Computed values

At the r2SCAN on HSE06 geometries level, interstitial Al in wurtzite AlN (space group P63mc) (charge +2, spin 1/2, about C3v symmetry, nucleus: N with 4 Al at 1.87 to 1.89 Å, 5.7 Å from the atom with the most spin, mean of 3 alike) (remark: this charge is never the stable one) shows a quadrupole coupling eQVzz/h of ¹⁴N of -0.17 MHz and a net spin on the atom (in its Voronoi cell) of 0.007 electrons.
According to a collision-limit estimate on ωB97M(2)//PBE0-D3(BJ), the gas-phase reaction SiH2(NH3) → SiH2 + NH3 (remark: not checked against measurements) has a log10 of an upper bound on the high-pressure rate constant in s⁻¹ (200 °C) of 4.9, a log10 of an upper bound on the high-pressure rate constant in s⁻¹ (300 °C) of 7.0 and a log10 of an upper bound on the high-pressure rate constant in s⁻¹ (400 °C) of 8.4.
According to r2SCAN+rVV10, a vacuum-separated HfO₂ (101) slab containing 8 cation planes and constructed from the non-centrosymmetric orthorhombic structure (space group Pca2_1) (P ∥ c, OH⁻(ads) on the P+ face and H⁺(ads) on the P− face, 2 of each per 36 Å² cell) (remark: not checked against measurements; includes the effect of the field from its faces' net charge) has an excess energy per surface area (mean of both faces, relative to the crystal and free H2O at 0 K) of 1.257 J/m², an energy relative to the bulk monoclinic (P21/c) phase and free H2O at 0 K of 401.7 meV per cation and an energy change from the bare film (per pair of charges put on the faces, taking up H2O, negative if favorable) of -2.528 eV.
At the r2SCAN+rVV10 level, hexafluorobutadiene adsorbed on β-Si3N4(0001) with 6.0 F and 6.0 NH per nm² (coverage 0.67 per nm², intact) shows a deformation energy of the surface of 0.01 eV, a deformation energy of the adsorbate of 0.02 eV, an interaction energy of the deformed adsorbate and surface of -0.55 eV and a nonlocal dispersion term of the adsorption energy of -0.32 eV.
At the r²SCAN level, the (122) twin boundary in C54 TiSi2 (with a the shortest axis and c the longest) shows a shortest Si-Si distance of 2.31 Å, a shortest Si-Ti distance of 2.45 Å and a shortest Ti-Ti distance of 2.91 Å.
According to DLPNO-CCSD(T)/CBS//B3LYP-D4 plus ωB97M-V/SMD solvation with no outer waters, the reaction [TeO(OH)₅]⁻ + HF ⇌ [TeOF(OH)₄]⁻ + H₂O in aqueous solution (remark: not checked against measurements, and ωB97M-V/SMD's mean absolute error on binding constants is 8.1 log units) has a log10 of the equilibrium constant at 25 °C of 6.9.
At the HSE06 on r2SCAN geometries level, a Zn atom (bonded to 4 O at 1.93 to 2.00 Å) (the higher in coupling of 2 such) in amorphous In-Ga-Zn oxide (In:Ga:Zn = 4:2:3) (defect-free, quenched sample 3) (remark: such values missed their lab check; a learned potential made the glass) shows a quadrupole coupling C_Q of ⁶⁷Zn of 13.3 MHz.
At the LDA level, lanthanum-doped zinc blende AlN, 25 at.% on the cation sublattice (stress-free, Al₃₆La₁₂N₄₈ SQS supercell, one configuration) (remark: not checked against measurements) shows an energy relative to the wurtzite phase of -54.8 meV per formula unit.
At the LAK on r2SCAN geometries level, an O atom (bonded to 1 In, 1 Ga and 2 Zn; 2.62 Å from the defect) at an O vacancy (charge 0; the missing O was bonded to 2 Ga and 1 Zn; nearest metals Ga at 1.4 Å, Zn at 1.4 Å, Ga at 2.1 Å, Zn at 3.5 Å and Zn at 3.6 Å) in amorphous phase of InGaZnO₄ (3 K/ps quench) (remark: such values missed their lab check; a learned potential made the glass) shows a quadrupole coupling C_Q of ¹⁷O of -3.34 MHz.
At the PBEsol on HSE06 geometries level, the Fe_Ga–V_N center in gallium nitride (charge +2, spin 2, about Cs symmetry, nucleus: Ga with 4 N at 1.94 to 1.96 Å, 3.2 Å from the atom with the most spin, mean of 2 alike) (remark: the sign means little, as η is near 1) shows a quadrupole coupling eQVzz/h of ⁶⁹Ga of 4.66 MHz.
At the r²SCAN level, a silicon dangling bond with three oxygen back bonds near the interface between SiO₂ and Si(001) (model 4) (a-SiO₂, 3.8 Å from interface 1, EF at Si VBM, chemical potential from the H₂ molecule) (remark: one site in one model; not checked against measurements) shows a formation energy from the H-passivated site (charge +1) of 1.09 eV and a formation energy from the H-passivated site (charge 0) of 1.94 eV.
According to HSE06 (partly with r2SCAN force constants) + T-matrix and Boltzmann transport, Cd_C in 3C-silicon carbide (charge state +1, 3 unpaired electrons, free-carrier scattering neglected, defect concentration 1 × 10²⁰ cm⁻³) (remark: the same calculation in r2SCAN missed its lab check on dopants that give free carriers; the defect's scattering is probably a little low; leaves out scattering by the defect's spin or reorientation; from a small supercell, whose images affect the defect strongly) has a mean phonon-defect scattering rate (2 THz) of 6.4 ns⁻¹, a mean phonon-defect scattering rate (3 THz) of 160 ns⁻¹, a mean phonon-defect scattering rate (4 THz) of 22 ns⁻¹, a mean phonon-defect scattering rate (6 THz) of 44 ns⁻¹, a mean phonon-defect scattering rate (8 THz) of 150 ns⁻¹ and a mean phonon-defect scattering rate (12 THz) of 150 ns⁻¹.
At the r2SCAN+rVV10 level, PH3 adsorbed on Si(110), with one H on each top Si atom (coverage 0.80 per nm², intact) shows a shortest nonbonded distance from adsorbate P to surface H of 2.98 Å and a largest change in P-H bond length on adsorption of 0.001 Å.
According to PBEsol + a Boltzmann size-effect model, Al₄Ca (space group I4/mmm) (monocrystalline, zero surface specularity, mean over crystallographic orientations) (remark: not checked against measurements; its bulk resistivity comes from a calculation that missed its lab check) has a square-wire resistivity at 295 K (5 nm wide) of 64.7 μΩ cm, a square-wire resistivity at 295 K (10 nm wide) of 44.7 μΩ cm, a square-wire resistivity at 295 K (20 nm wide) of 34.6 μΩ cm and a square-wire resistivity at 295 K (50 nm wide) of 28.8 μΩ cm.
At the CCSD(T)//ωB97X-D3(BJ) level, electron-impact cracking of SnF(OH)₃ gas to SnF(OH)₂⁺ + OH + 2e⁻ (remark: not checked against measurements) shows a thermochemical threshold energy at 0 K of 12.49 eV.
According to DLPNO-CCSD(T)/CBS//B3LYP-D4 plus ωB97M-V/SMD solvation, Si–Si bond cleavage in the silicon cluster model SiH₃-SiH₃ by NH₃ in water (microsolvated by 3 additional H2O, c(etchant) = 1 mol/L, direct path without an adduct) (remark: this method missed its lab check; the change with temperature is unreliable) has a log10 of the Eyring rate per bond in s⁻¹ (80 °C, 1 mol/L of etchant) of -11.6.